DFT-r2SCAN gives Y2AuSi in #11 a 450 nm reflectance of 43 %, a 550 nm reflectance of 48 %, a 633 nm reflectance of 49 % and a 650 nm reflectance of 48 %. DFT-r2SCAN gives Ca2Pt5Be4 in #69 a (ρλ)_max (worst transport axis) of 52.6 ×10⁻¹⁶ Ω m². DFT-r2SCAN gives LaFe4Al8 in #139 an electron occupation of the 3p subshell per aluminum atom of 2.3 and an EF-referenced center of mass of the occupied Al 3p partial DOS of -3.71 eV. DFT-r2SCAN gives KCmW2O8 in C2/c a Cm spin moment magnitude (with SOC) of 6.23 Bohr magnetons. DFT-HSE06 predicts that K2AgFeCl6 in #14 has a magnitude of the largest Fe magnetic moment within atomic spheres of 4.10 Bohr magnetons. DFT-r2SCAN gives Sc6SiAs2S3 in #12 an ε1 at 633 nm of 6.0 and an optical dielectric constant (imaginary part, 633 nm) of 10. DFT-r2SCAN predicts that Ni2Zr3B2N3 in #139 has a DOS(EF) of 0.28 per eV per atom. DFT-r2SCAN gives CaAu5In in #119 a bare plasma frequency ωpl of 4.86 eV, an rms electron group velocity at EF of 7.50 ×10⁵ m/s, a ρ·λ of 17.6 ×10⁻¹⁶ Ω m², a ħω_p,min of 4.59 eV, a largest principal plasma frequency of 4.98 eV and a ρ × λ (best axis) of 16.6 ×10⁻¹⁶ Ω m². DFT-r2SCAN predicts that MgCo5Zn7 in Imm2 has a mean Bader charge on magnesium atoms of 1.63 e, a mean Bader charge on cobalt atoms of -0.29 e and a mean Bader charge on zinc atoms of -0.02 e. DFT-r2SCAN gives TiCu5 in #216 a K0 of 158 GPa. DFT-r2SCAN gives Tl2Mg(SeO4)2·6H2O in #14 a principal component of the electric field gradient at the thallium site of -3.93 ×10²¹ V/m², an electric field gradient asymmetry η at the thallium nucleus of 0.77, a principal component of the electric field gradient at the magnesium site of -0.83 ×10²¹ V/m², an electric field gradient asymmetry η at the magnesium nucleus of 0.49, a Mg quadrupolar coupling constant CQ (absolute value) of 4.00 MHz and a highest pure quadrupole resonance frequency of magnesium of 1.15 MHz. r2SCAN+rVV10 predicts that FrSnSb in #186 has an electron occupation of the 5p subshell per antimony atom of 3.6 and a centroid of the occupied Sb 5p PDOS (E_VBM = 0) of -2.54 eV. r2SCAN+rVV10 gives La4SiAs2 in #122 a L* (CIELAB colour) of 64, a CIELAB a* of 3, a CIELAB b* of -8 and a colour coordinate C* (CIELAB) of 8. r2SCAN+U predicts that TlNpVO6 in C2 has an electron occupation of the 5f subshell per neptunium atom of 3.7, a centroid of the occupied Np 5f PDOS (E_VBM = 0) of -1.50 eV, an electron occupation of the 3d subshell per vanadium atom of 2.9, a centroid of the occupied V 3d PDOS (E_VBM = 0) of -3.32 eV, an electron occupation of the 2p subshell per oxygen atom of 4.6 and a centroid of the occupied O 2p PDOS (E_VBM = 0) of -2.47 eV. DFT-r2SCAN gives K3Pd2O4 in #63 an electron occupation of the 3p subshell per potassium atom of 5.9, an EF-referenced center of mass of the occupied K 3p partial DOS of -13.29 eV, an electron occupation of the 4d subshell per palladium atom of 8.4, an EF-referenced center of mass of the occupied Pd 4d partial DOS of -2.79 eV, an electron occupation of the 2p subshell per oxygen atom of 5.0 and an EF-referenced center of mass of the occupied O 2p partial DOS of -3.02 eV. DFT-r2SCAN gives TaV5Mo6 in #71 a modulus of elasticity in shear of 66.6 GPa, a modulus of elasticity in tension of 183 GPa, a negative ratio of transverse to axial strain of 0.37, a volumetric mass density of 9.51 g/cm^3, a bulk modulus of 236 GPa and a universal elastic anisotropy index of 1.1. DFT-HSE06 predicts that Cs2TlSbO4 in #82 has a theoretical smallest valence-to-conduction band separation at the same k-point of 3.78 eV, a theoretical E_gap with SO coupling of 3.51 eV and a theoretical min. direct gap (incl. SOC) of 3.69 eV. DFT-r2SCAN gives Pd8P2S in #12 a mean Bader charge on palladium atoms of 0.03 e, a mean Bader charge on phosphorus atoms of 0.10 e and a mean Bader charge on sulfur atoms of -0.46 e. DFT-r2SCAN gives La2CoIr3Ge4 in P-4m2 (remark: metallic, and in good metals electrons carry most of the heat) a Pugh's ductility index (B/G) of 3.85, a speed of sound (longitudinal) of 4.28 km/s, a vt of 1.88 km/s, a mean acoustic wave velocity of 2.12 km/s, a Debye temperature TD of 239 K and a minimal lattice thermal conductivity (k_min) of 0.64 W/m-K. r2SCAN+rVV10 gives SrAgScTe3 in Cmcm an energy separation between the two highest valence bands of 0.04 eV. r2SCAN+rVV10 predicts that RbSn3Cl7 in #12 has an atomic volume of 28 Å^3/atom. DFT-r2SCAN predicts that Fe3VSe4 in #81 has an elastic modulus c11 of 73.3 GPa, an elastic modulus c12 of 19.3 GPa, an elastic modulus c13 of 17.1 GPa, an elastic modulus c33 of 63.2 GPa, an elastic modulus c44 of 14.2 GPa and an elastic modulus c66 of 13.5 GPa. DFT-r2SCAN predicts that RuPtZnAl in F-43m has an electron occupation of the 3p subshell per aluminum atom of 2.4 and an EF-referenced center of mass of the occupied Al 3p partial DOS of -4.23 eV. r2SCAN+rVV10 shifted to the HSE06 gap predicts that defect chalcopyrite CdIn2Te4 has an index of refraction at 589 nm for light polarized perpendicular to the c-axis of 3.42 and a c-axis refractive index at 589 nm of 3.44. DFT-r2SCAN predicts that Sc6Ge2PSe3 in #12 has a mean Bader charge on scandium atoms of 1.64 e, a mean Bader charge on germanium atoms of -1.87 e, a mean Bader charge on phosphorus atoms of -1.87 e and a mean Bader charge on selenium atoms of -1.42 e. DFT-r2SCAN gives Y3In2Ga3O12 in Ia-3d a theoretical smallest valence-to-conduction band separation at the same k-point of 3.53 eV. Experiment gives Y3In2Ga3O12 (Ia-3d) a band gap of 4.96 eV (powder, Cr3+-doped phosphor host). r2SCAN+rVV10 gives AgNI in #14 a shortest N–N distance of 1.09 angstrom and a nearest-neighbour bond length d(Ag–I) of 2.79 angstrom. DFT-r2SCAN gives Ta2Ni2Pt in #127 an imaginary dielectric function ε2 (interband only) at 0.5 eV of 37, an imaginary dielectric function ε2 (interband only) at 0.75 eV of 26, an imaginary dielectric function ε2 (interband only) at 1 eV of 24, an imaginary dielectric function ε2 (interband only) at 1.25 eV of 24, an imaginary dielectric function ε2 (interband only) at 1.5 eV of 19 and an imaginary dielectric function ε2 (interband only) at 2 eV of 19. DFT-r2SCAN gives Ca3Zn8In3 in #71 a L* (CIELAB colour) of 88, a CIELAB a* of -2, a CIELAB b* of 2 and a colour coordinate C* (CIELAB) of 3. DFT-r2SCAN gives BaRuZnP in #129 a theoretical bandgap energy of 0.0 eV. DFT-r2SCAN predicts that ZrGeSb in #129 has an electron occupation of the 4d subshell per zirconium atom of 3.2, an EF-referenced center of mass of the occupied Zr 4d partial DOS of -2.00 eV, an electron occupation of the 4s subshell per germanium atom of 1.4, an EF-referenced center of mass of the occupied Ge 4s partial DOS of -8.32 eV, an electron occupation of the 4p subshell per germanium atom of 2.7 and an EF-referenced center of mass of the occupied Ge 4p partial DOS of -2.93 eV. r2SCAN+rVV10 predicts that TlPaOBr4 in #12 has a me* of 20.00 m₀.